At the DFT-PBEsol level, the (100) surface of ε-Cu3Sn in Pmmn (4.3 Å film) shows a surface energy of 1.1 J/m².
At the rigid-ion Morse (force field) level, the (11-20) facet of NiMgO2 in R-3m, no. 166 (film 6.0 angstroms in thickness) shows a surface energy of 2.0 J/m².
Measurements on Ni (Fm-3m) find a mean surface energy of 1.73 J/m². At the EAM (force field) level, the (111) facet of nickel (film 6.0 angstroms in thickness) shows a surface energy of 1.6 J/m².
At the rev-vdW-DF2 level, the (010) surface of LiInSe2 in Pna21 (4.2 Å film) (remark: doubtful: it includes the strain energy of another functional's geometry) shows a surface energy of 0.4 J/m².
At the DFT-PBEsol level, the (010) facet of ordered Sc0.8Al0.2N in Immm, no. 71 (film 8.9 angstroms in thickness) shows a surface energy of 1.3 J/m².
According to DFT-r2SCAN, the (001) facet of IrWO4 in P21/c, no. 14 (film 10.4 angstroms in thickness) (remark: doubtful: it includes the strain energy of another functional's geometry) has a surface energy of 1.1 J/m².
At the PET-MAD-S 1.6 (machine-learned potential) level, the (010) facet of ordered Hf0.5Zr0.5Si in P21/m, no. 11 (film 7.6 angstroms in thickness) shows a surface energy of 2.0 J/m².
According to PET-OMAD-S (machine-learned potential), the (0001) facet of C40 tantalum digermanide (film 4.5 angstroms in thickness) has a surface energy of 1.7 J/m².
According to PET-MAD-S 1.6 (machine-learned potential), the (010) facet of ordered Cs0.5Rb0.5 in P21/m, no. 11 (film 8.4 angstroms in thickness) has a surface energy of 0.1 J/m².
At the DFT (LDA) level, the (11-20) facet of FeLiSSe in P3m1, no. 156 (film 3.5 angstroms in thickness) (remark: doubtful) shows a surface energy of 0.3 J/m².
According to DFT-PBE, the (100) surface of NbW in Cmmm (11.2 Å film) (remark: doubtful: it includes the strain energy of another functional's geometry) has a surface energy of 3.3 J/m².
According to DFT-PBEsol, the (11-20) facet of ordered Ta0.5Nb0.5C in R-3m, no. 166 (film 6.3 angstroms in thickness) has a surface energy of 3.5 J/m².
At the DFT-PBEsol level, the (101) facet of BiSc2O4Br in P4/mmm, no. 123 (film 10.8 angstroms in thickness) shows a surface energy of 0.5 J/m².
Measurements on Al2O3 (phase not stated) find a mean surface energy of 0.905 J/m² (face). At the DFT-r2SCAN level, the (100) facet of theta-aluminum oxide (film 11.6 angstroms in thickness) shows a surface energy of 0.8 J/m².
According to DFT-PBEsol, the (010) surface of CoNiSi2 in Pmn21 (15.6 Å film) (remark: doubtful: it includes the strain energy of another functional's geometry) has a surface energy of 2.9 J/m².
According to MACE-MPA-0 (machine-learned potential), the (001) surface of rock-salt PbS in Fm-3m (14.6 Å film) has a surface energy of 0.2 J/m².
According to DFT (LDA), the (110) facet of Hg2K in Imma, no. 74 (film 8.6 angstroms in thickness) (remark: doubtful: it includes the strain energy of another functional's geometry) has a surface energy of 0.4 J/m².
According to DFT (LDA), the (001) facet of MoW2Si6 in C222, no. 21 (film 13.2 angstroms in thickness) (remark: doubtful: it includes the strain energy of another functional's geometry) has a surface energy of 2.3 J/m².
At the DFT-r2SCAN level, the (100) facet of Hf2CSi in Imm2, no. 44 (film 7.7 angstroms in thickness) shows a surface energy of 1.8 J/m².
At the DFT (LDA) level, the (110) facet of MoGeSi in I4mm, no. 107 (film 9.1 angstroms in thickness) shows a surface energy of 2.3 J/m².
According to DFT-PBEsol, the (11-20) facet of zinc silicon nitride in R3m, no. 160 (film 4.6 angstroms in thickness) has a surface energy of 1.5 J/m².
According to DFT-PBE, the (100) facet of beta-AlGaO3 (film 17.5 angstroms in thickness) (remark: doubtful: it includes the strain energy of another functional's geometry) has a surface energy of 0.6 J/m².
At the PET-OMAD-S (machine-learned potential) level, the (11-20) facet of ordered IrPdGe0.5Si0.5 in P3m1, no. 156 (film 6.2 angstroms in thickness) shows a surface energy of 1.7 J/m².
At the PET-MAD-S 1.6 (machine-learned potential) level, the (100) facet of TiZrN in Cmmm, no. 65 (film 3.5 angstroms in thickness) shows a surface energy of 2.2 J/m².
At the EAM (force field) level, the (010) facet of Pd3Pt2 in Immm, no. 71 (film 7.9 angstroms in thickness) shows a surface energy of 1.9 J/m².
At the DFT-r2SCAN level, the (11-20) facet of InAgAu in R3m, no. 160 (film 6.2 angstroms in thickness) (remark: doubtful: it includes the strain energy of another functional's geometry) shows a surface energy of 0.6 J/m².
According to DFT-PBEsol, the (110) surface of RuIrCo3 in I4mm (3.7 Å film) has a surface energy of 3.0 J/m².
According to PBE+U, the (100) facet of ordered Mg0.6Zn0.4O in C2/m, no. 12 (film 17.3 angstroms in thickness) (remark: doubtful: it includes the strain energy of another functional's geometry) has a surface energy of 2.5 J/m².
At the SevenNet-0 (machine-learned potential) level, the (10-10) facet of ordered In0.5Al0.5N in R-3m, no. 166 (film 5.4 angstroms in thickness) shows a surface energy of 1.4 J/m².
At the DFT-PBEsol level, the (110) facet of NaCl-type lanthanum monotelluride (film 6.8 angstroms in thickness) shows a surface energy of 0.8 J/m².
According to revPBE+D3(BJ), the (110) facet of zinc tin antimonide in I-42d, no. 122 (film 4.4 angstroms in thickness) (remark: doubtful: it includes the strain energy of another functional's geometry) has a surface energy of 0.6 J/m².
According to DFT-PBEsol, the (10-10) surface of Re3Co in P63/mmc (9.2 Å film) (remark: doubtful: it includes the strain energy of another functional's geometry) has a surface energy of 3.8 J/m².